DFT results

bixbyite indium oxide (Ia-3, No. 206), technetium-for-indium substitution, charge +2, spin 1, on the In site with 6 O at a mean 2.19 Å, about C2 symmetry, nucleus: Tc with 6 O at 1.90 to 2.13 Å, part of the defect and with the most spin | hybrid DFT (HSE06) (remark: transition-metal guests' couplings missed their lab check; the orbital term is left out, and may be large) | smallest-magnitude principal value of the ⁹⁹Tc hyperfine tensor -230 MHz | intermediate-magnitude principal value of the ⁹⁹Tc hyperfine tensor -339 MHz | ⁹⁹Tc principal hyperfine coupling constant of largest magnitude -387 MHz | core-polarization contribution to the ⁹⁹Tc isotropic hyperfine coupling -80.7 MHz
baddeleyite-type hafnium oxide, technetium-for-hafnium substitution, charge -2, spin 1/2, about C1 symmetry, nucleus: Tc with 6 O at 2.07 to 2.33 Å, part of the defect and with the most spin | hybrid DFT (HSE06) (remark: transition-metal guests' couplings missed their lab check; the orbital term is left out, and may be large) | smallest-magnitude principal value of the ⁹⁹Tc hyperfine tensor -171 MHz | intermediate-magnitude principal value of the ⁹⁹Tc hyperfine tensor -380 MHz | ⁹⁹Tc principal hyperfine coupling constant of largest magnitude -548 MHz | core-polarization contribution to the ⁹⁹Tc isotropic hyperfine coupling -77.3 MHz